| Crystal | System | Method | Remark | Si self-interstitial migration energy along [1-10] [eV] | Si self-interstitial migration energy along [11-6] [eV] |
|---|---|---|---|---|---|
| Si self-diffusion along the Σ19 (331)[1-10] symmetric tilt grain boundary in diamond-cubic Si | charge 0 | DD-PBE0 | not checked against measurements | 0.25 | 1.31 |